First-principles data

SOGGA run on C2 Mn1 Ru1 Y1 (space group I-4m2), substitutional Co impurity at the Ru site (CoRu), 1 out of 5 (remark: doubtful) finished: net spin moment of the cell = 3.484 μB
PET-OMAD-S (machine-learned potential) run on LaYCu2Hf4N8 (space group Amm2) finished: formation energy = -1.4 eV/atom
HSE12s run on Pt5 Ru1 Ti2 (space group Pbam), neutral antisite Ti on the Ru sublattice (TiRu), 32-atom supercell finished: density of states within about 0.4 eV of the Fermi level = 0.425 states/eV per atom
SCAN+rVV10 run on Au1 In1 Pt1 Y1 (space group F-43m), neutral antisite Y on the Pt sublattice (YPt), 32-atom supercell finished: density of states within about 0.4 eV of the Fermi level = 0.446 states/eV per atom
HSE06 run on Ga3 Mg3 Zr2 (space group Pmmm), substitutional Ag impurity at the Mg site (AgMg) (site 1 of 3), 1 out of 12 finished: density of states within about 0.4 eV of the Fermi level = 0.282 states/eV per atom
r²SCAN run on BaCuSn (space group P63/mmc), neutral Ba vacancy, 24-atom cell finished: density of states within about 0.4 eV of the Fermi level = 0.771 states/eV per atom
r2SCAN+D3(BJ)-ATM run on ordered In0.875Ga0.125As0.5Sb0.5 (space group Pm), substitutional Te impurity at the As site (TeAs) (site 4 of 4), 1 out of 8 (remark: doubtful) finished: substitution energy = 0.2 eV
r²SCAN run on Al1 Cu1 Pt1 (space group P-3m1), neutral Al vacancy (VAl), 36-atom supercell finished: density of states within about 0.4 eV of the Fermi level = 0.330 states/eV per atom